6H-ZnS, substitutional Ga on the Zn site (Ga_Zn) (site 1 of 3), Ga doping level: 5.56% / DFT-PBEsol (remark: doubtful: the moment doesn't fit the electron count, so bands are partly filled on this k-mesh) / total magnetization of the cell: 0.875 Bohr magnetons / maximum site-projected spin moment: 0.240 Bohr magnetons
Zn2SeTe (P3m1), neutral Te vacancy (site 1 of 3), 36-atom cell, from the pure elements / DFT-PBE / formation enthalpy: 2.82 eV